Task: estimate the PBE result for Rb2Mg8YLuSb8 [No. 12].
Answer: formation energy -0.55 eV per atom

Task: estimate the optB86b-vdW result for Ta3Ge4Si2 [No. 5] (remark: doubtful: it includes the strain energy of another functional's geometry).
Answer: formation energy -0.29 eV per atom

Task: estimate the LDA result for MgCdCaO3 (magnesium cadmium calcium oxide) [No. 12] (remark: doubtful: it includes the strain energy of another functional's geometry).
Answer: formation energy -2.30 eV per atom

Task: estimate the PBE result for HfZrCN [No. 123].
Answer: formation energy -1.40 eV per atom

Q: What does r²SCAN give for Sc6AlInN8 (scandium aluminum indium nitride) [No. 25]?
A: The formation energy is -1.78 eV per atom.

Task: estimate the PBE result for NaI3O8 [No. 81].
Answer: formation energy -0.56 eV per atom

Task: estimate the SevenNet-0+D3(BJ) (machine-learned potential) result for Mg2OsH6 (magnesium osmium hydride) [No. 225].
Answer: formation energy -0.43 eV per atom

Task: estimate the PBE+D3(BJ) result for an atomically thin sheet of W4SeS7 [No. 160] (layer count 1).
Answer: formation energy -0.81 eV per atom

Q: What does PET-OMAD-S (machine-learned potential) give for an atomically thin sheet of Ti2S3Se [No. 8] (layer count 1) (remark: doubtful: it includes the strain energy of another functional's geometry)?
A: The formation energy is -1.15 eV per atom.

Task: estimate the LDA result for an atomically thin sheet of VSnS4 (vanadium tin sulfide) [No. 10] (layer count 1) (remark: doubtful: it includes the strain energy of another functional's geometry).
Answer: formation energy -0.67 eV per atom

Task: estimate the r²SCAN result for an atomically thin sheet of HfVS4 (hafnium vanadium sulfide) [No. 12] (layer count 1) (remark: doubtful: it includes the strain energy of another functional's geometry).
Answer: formation energy -1.35 eV per atom

Task: estimate the MACE-MPA-0 (machine-learned potential) result for Sr2TiSnO6 (strontium titanium tin oxide) [No. 123].
Answer: formation energy -2.81 eV per atom